Computed values

DFT-r2SCAN run on Ti3Ga7 in C2/m finished: G-modulus = 66.8 GPa, E-modulus = 168 GPa, Poisson's ratio = 0.25, density = 6.81 g/cc, bulk modulus B = 113 GPa, universal anisotropy index A^U = 0.14
r2SCAN+rVV10 run on TbFe(CN)6·4H2O in Cmcm finished: G-modulus = 12.8 GPa, E-modulus = 34.7 GPa, Poisson's ratio = 0.35, density = 2.38 g/cc, bulk modulus B = 38.7 GPa, universal anisotropy index A^U = 0.56
r2SCAN+U run on lanthanum titanium oxide (La5Ti4O15) in P21/c finished: G-modulus = 66.7 GPa, E-modulus = 176 GPa, Poisson's ratio = 0.32, density = 6.32 g/cc, bulk modulus B = 159 GPa, universal anisotropy index A^U = 0.29
DFT-r2SCAN run on CaNi2Al2 in P4/nmm finished: G-modulus = 25.8 GPa, E-modulus = 70.7 GPa, Poisson's ratio = 0.37, density = 4.21 g/cc, bulk modulus B = 92.3 GPa, universal anisotropy index A^U = 0.77
DFT-r2SCAN run on Rh-Cr-Ga compound Rh2CrGa in Fm-3m finished: G-modulus = 46.7 GPa, E-modulus = 130 GPa, Poisson's ratio = 0.39, density = 9.98 g/cc, bulk modulus B = 207 GPa, universal anisotropy index A^U = 23
r2SCAN+rVV10 run on barium bismuth antimonide (BaBiSb) in P21/m finished: G-modulus = 18.4 GPa, E-modulus = 46.4 GPa, Poisson's ratio = 0.26, density = 7.14 g/cc, bulk modulus B = 31.2 GPa, universal anisotropy index A^U = 0.83
DFT-r2SCAN run on Sr-Pd-Pt compound Sr4PdPt in P4/mmm finished: G-modulus = 12.8 GPa, E-modulus = 34.0 GPa, Poisson's ratio = 0.33, density = 5.34 g/cc, bulk modulus B = 33.4 GPa, universal anisotropy index A^U = 5.1
DFT-r2SCAN run on CrNi3P4 in Pm finished: G-modulus = 87.0 GPa, E-modulus = 216 GPa, Poisson's ratio = 0.24, density = 6.00 g/cc, bulk modulus B = 134 GPa, universal anisotropy index A^U = 0.27